Computed values

r2SCAN on HSE06 geometries predicts that Tc on the Si site in low quartz (SiO₂) (charge +1, spin 1, about C2 symmetry, nucleus: O with 2 Si at 1.60 to 1.62 Å, 3.98 Å from the atom with the most spin, mean of 2 alike) (remark: in a test radical the isotropic part was over 25% off the all-electron value) has an isotropic ¹⁷O HFCC of -0.56 MHz and a ¹⁷O anisotropic HFCC A_aniso (A∥ = A_iso + 2A_aniso) of -0.45 MHz.

ωB97M-V/C-PCM//B3LYP-D4 predicts that HF/H₃O⁺ cleavage of the Si–H bond of the silicon model cluster Si(SiH₃)F₂–H in water (3 further explicit waters, etchant at 1 mol/L, its parts already together, associative path) (remark: this method missed its lab check; the change with temperature is unreliable) has a log10 of the Eyring rate constant per bond (s⁻¹) at 80 °C and 1 M preassociated etchant of -0.4.